Crystal; Symmetry; System; Method; Result
La4GePTe2; P2/m; -; r2SCAN meta-GGA; atomic volume 31.9 Å³ per atom
Sn2Mo2CGe3; Pmm2; -; PBEsol+DMFT; "max. long-lived d moment (PM state) 0.406 μ_B; largest instantaneous d-shell magnetic moment 1.869 μ_B; quasiparticle mass enhancement factor m*/mb 1.182"
TaAu4; I4/m; -; PET-OMat-S (machine-learned potential); "C44 36.47 GPa; Poisson's ratio (Hill) 0.411; longitudinal acoustic velocity (polycrystalline average) 3.306 km s⁻¹; aggregate shear-wave velocity VS 1.283 km s⁻¹; Debye temperature (elastic) 166.3 K"
KB2NbO6; R-3; -; evGW0@r2SCAN; calculated smallest valence-to-conduction band gap at the same k-point 5.231 eV
NbWS4; Amm2; -; BEEF-vdW; E_f -0.95 eV/atom
C40 vanadium disilicide; -; -; HSE06 hybrid DFT; "density of states N(E) averaged over approximately EF ± 0.2 eV 0.376 states/eV per atom; energy per atom referenced to the P6422 structure 0.00 meV/atom"
Lu2AsPO8; I-4m2; -; DFT-LDA; atomic volume 11.7 Å³ per atom
ordered GaTe0.75Se0.25; P3m1; at 4.5 GPa; HSE06+D3(BJ); atomic volume 24.9 Å³ per atom
Ti3Se5Te; P3m1; using the Zr3Se5Te cell parameters; HSE06+D3(BJ); calculated bandgap energy 0.00 eV
AlB4P4Sb; I-4; -; vdW-DF-cx; atomic volume 14.7 Å³ per atom
YCrO3; R-3c; on the lattice of LaCrO3; PBEsol+DMFT; "max. long-lived d moment (PM state) 2.901 μ_B; largest instantaneous d-shell magnetic moment 3.046 μ_B"
MgZn4Se3Te2; R3m; +2% biaxial strain in the (0001) plane, other dimensions held; RS-DDH+SOC; calculated smallest valence-to-conduction band gap at the same k-point 1.270 eV